Simulation summary

[r2SCAN] CrNi9Si2 in P4/mmm, No. 123: electrons per atom (filled shells, Cr 3d) = 5.1, band centre from the Fermi level (filled shells, Cr 3d) = -2.56 eV, electrons per atom (filled shells, Ni 3d) = 8.9, band centre from the Fermi level (filled shells, Ni 3d) = -2.19 eV, electrons per atom (filled shells, Si 3p) = 3.0, band centre from the Fermi level (filled shells, Si 3p) = -5.13 eV
[r2SCAN] Ti2Zn3 in I4/mmm: mean Bader charge (Ti) = 1.01 e, mean Bader charge (Zn) = -0.68 e
[r2SCAN+rVV10] Sr2La4As3O2 in I4/mmm: mean Bader basin volume (Sr) = 21.4 Å³, mean Bader basin volume (La) = 22.6 Å³, mean Bader basin volume (As) = 41.3 Å³, mean Bader basin volume (O) = 14.1 Å³
[r2SCAN] Hf2Co2Al in Immm, No. 71: shear modulus = 59.9 GPa, Young's modulus = 160 GPa, Poisson ratio = 0.33, density = 10.8 g/cm³, hydrostatic bulk modulus = 158 GPa, universal anisotropy index = 0.99
[r2SCAN] CrRh3Ga2 in P-3m1, No. 164: nearest neighbours (Rh–Ga) = 2.56 Å, nearest neighbours (Cr–Rh) = 2.61 Å
[r2SCAN] K2BrF8 in C2/m, No. 12: energy above hull = 36 meV/atom, cohesive energy = 2.58 eV/atom, density = 2.60 g/cm³
[r2SCAN+rVV10] Rb2CaSn2Se4 in C2/m, No. 12: nearest neighbours (Sn–Se) = 2.62 Å, nearest neighbours (Ca–Se) = 2.94 Å, nearest neighbours (Rb–Se) = 3.34 Å
[r2SCAN shifted to the HSE06 gap] LuCuO2 in R-3m, No. 166: refractive index at long wavelengths = 2.10, electronic permittivity = 4.40, refractive index at 589 nm = 2.18, birefringence at long wavelengths = 0.152, birefringence at 589 nm = 0.192, Abbe number = 18
[r2SCAN shifted to the HSE06 gap] Li4OCl2 in I4/mmm, No. 139: onset of direct absorption at 1 per μm = 7.12 eV, calculated onset above band gap = 0.42 eV, onset of direct absorption at 10 per μm = 7.22 eV, direct absorption at 589 nm = 0.00 per μm, efficiency of an ideal solar cell 0.5 μm thick by direct absorption = 0.0 %
[r2SCAN] YInO3 in R-3c: distance to the next valence band = 0.00 eV
[r2SCAN] alpha-Sr2Cu(BO3)2: site moments (Cu) = 0.66 μB
[r2SCAN+U] BaNi(PO4)2 in C2/m, No. 12: formation energy = -2.28 eV per atom